DFT results

Calculations on Na₄CeTb₃S₈ in R3̄m with r2SCAN shifted to the HSE06 gap yield a no(589 nm) of 2.16 and a refractive index n in the crystallographic c direction at λ = 589 nm of 2.04.
With r2SCAN+U shifted to the HSE06 gap, we obtain for LaCrF₇ in P2₁/c an index of refraction for b-polarized light (589 nm) of 1.57, a refractive index at 589 nm at 9° to the c axis of 1.60 and a refractive index at 589 nm nearly normal to the bc plane of 1.64.
With r2SCAN shifted to the HSE06 gap, we obtain for ErYO₂Se in P3m1 a no(589 nm) of 2.30 and a refractive index n in the crystallographic c direction at λ = 589 nm of 2.33.
With r2SCAN+U shifted to the HSE06 gap, we obtain for CaCrO₃ in Pnma a RI at 589 nm (along a) of 2.84, an index of refraction for b-polarized light (589 nm) of 3.22 and a refractive index n in the crystallographic c direction at λ = 589 nm of 3.09.
With r2SCAN+rVV10 shifted to the HSE06 gap, we obtain for C₂₄H₂₈B₂N₄Ni in P1̄ a 589 nm refractive index along an indicatrix axis inclined at 35° to a of 1.67, a refractive index at 589 nm at 51° to the c axis of 1.82 and a refractive index for 589 nm light polarised at an angle of 38° to the b-axis of 1.87.
With r2SCAN+U+rVV10 shifted to the HSE06 gap, we obtain for MnGeBr₄ in C2/m a refractive index at 589 nm nearly normal to the bc plane of 2.23, an index of refraction for b-polarized light (589 nm) of 2.33 and a refractive index at 589 nm at 5° to the c axis of 2.36.
Calculations on K₃GaBi₂ in Ibam with r2SCAN+rVV10 shifted to the HSE06 gap yield a RI at 589 nm (along a) of 3.38, an index of refraction for b-polarized light (589 nm) of 2.80 and a refractive index n in the crystallographic c direction at λ = 589 nm of 3.74.
Calculations on CaAg2NpCl8 in P2/m with r2SCAN+rVV10 shifted to the HSE06 gap yield a 589 nm refractive index along an indicatrix axis inclined at 41° to a of 1.97, an index of refraction for b-polarized light (589 nm) of 2.04 and a refractive index at 589 nm at 44° to the c axis of 2.34.
Calculations on Ca₆Bi₃P in P2₁/c with r2SCAN+rVV10 shifted to the HSE06 gap yield a 589 nm refractive index along an indicatrix axis inclined at 4° to a of 3.80, an index of refraction for b-polarized light (589 nm) of 4.09 and a refractive index at 589 nm approximately along c* of 4.11.
With r2SCAN shifted to the HSE06 gap, we obtain for MgNb₂Rh₃Bi₃ in Cc a refractive index at 589 nm at 7° to the c axis of 5.47, an index of refraction for b-polarized light (589 nm) of 5.98 and a refractive index at 589 nm nearly normal to the bc plane of 6.01.
With r2SCAN shifted to the HSE06 gap, we obtain for Cd2(AsO4)F in C2/c a 589 nm refractive index along an indicatrix axis inclined at 9° to a of 1.77, an index of refraction for b-polarized light (589 nm) of 1.78 and a refractive index at 589 nm approximately along c* of 1.79.
Calculations on K₃Re₂NCl₁₀ in I4/mmm with r2SCAN+rVV10 shifted to the HSE06 gap yield a no(589 nm) of 2.03 and a refractive index n in the crystallographic c direction at λ = 589 nm of 2.30.
With r2SCAN+rVV10 shifted to the HSE06 gap, we obtain for C₁₀H₂₀CuN₂O₄ in P1 a refractive index at 589 nm at 42° to the c axis of 1.55, a refractive index for 589 nm light polarised at an angle of 40° to the b-axis of 1.60 and a 589 nm refractive index along an indicatrix axis inclined at 34° to a of 1.70.
Calculations on SiP₄H₈ in P2₁/c with r2SCAN+rVV10 shifted to the HSE06 gap yield a 589 nm refractive index along an indicatrix axis inclined at 38° to a of 2.03, an index of refraction for b-polarized light (589 nm) of 2.04 and a refractive index at 589 nm at 51° to the c axis of 2.08.
Calculations on BaNd2Ti3O10 in Cmcm with r2SCAN shifted to the HSE06 gap yield a RI at 589 nm (along a) of 2.19, an index of refraction for b-polarized light (589 nm) of 2.22 and a refractive index n in the crystallographic c direction at λ = 589 nm of 2.21.
With r2SCAN+rVV10 shifted to the HSE06 gap, we obtain for GeAsTe in Pnna a RI at 589 nm (along a) of 4.10, an index of refraction for b-polarized light (589 nm) of 3.84 and a refractive index n in the crystallographic c direction at λ = 589 nm of 3.73.
With r2SCAN+rVV10 shifted to the HSE06 gap, we obtain for C₈H₁₂FeN₂O₄S in Pmc2₁ a RI at 589 nm (along a) of 1.70, an index of refraction for b-polarized light (589 nm) of 1.63 and a refractive index n in the crystallographic c direction at λ = 589 nm of 1.63.
With r2SCAN+rVV10 shifted to the HSE06 gap, we obtain for C₁₀H₁₀N₄ in P1̄ a refractive index for 589 nm light polarised at an angle of 21° to the b-axis of 1.55, a 589 nm refractive index along an indicatrix axis inclined at 26° to a of 2.02 and a refractive index at 589 nm at 19° to the c axis of 2.15.
With r2SCAN shifted to the HSE06 gap, we obtain for thallium hexafluoroarsenate in R3̄ a no(589 nm) of 1.59 and a refractive index n in the crystallographic c direction at λ = 589 nm of 1.60.
With r2SCAN+rVV10 shifted to the HSE06 gap, we obtain for C₈H₁₂O₄ in P1̄ a refractive index at 589 nm at 37° to the c axis of 1.55, a 589 nm refractive index along an indicatrix axis inclined at 37° to a of 1.59 and a refractive index for 589 nm light polarised at an angle of 48° to the b-axis of 1.65.
With r2SCAN shifted to the HSE06 gap, we obtain for LiTlIrF₆ in C2/c a 589 nm refractive index along an indicatrix axis inclined at 30° to a of 1.75, a refractive index for 589 nm light polarised at an angle of 41° to the b-axis of 1.86 and a refractive index at 589 nm at 43° to the c axis of 2.08.
Calculations on Tl₂AtBr in R3̄m with r2SCAN shifted to the HSE06 gap + spin-orbit coupling yield a no(589 nm) of 3.15 and a refractive index n in the crystallographic c direction at λ = 589 nm of 3.04.
With r2SCAN shifted to the HSE06 gap, we obtain for RbNp₂F₇ in Cmmm a RI at 589 nm (along a) of 1.56, an index of refraction for b-polarized light (589 nm) of 1.54 and a refractive index n in the crystallographic c direction at λ = 589 nm of 1.56.
With r2SCAN+rVV10 shifted to the HSE06 gap, we obtain for C₁₂H₁₆CdN₂O₈ in C2/m an index of refraction for b-polarized light (589 nm) of 1.51, a refractive index at 589 nm nearly normal to the bc plane of 1.81 and a refractive index at 589 nm at 4° to the c axis of 1.84.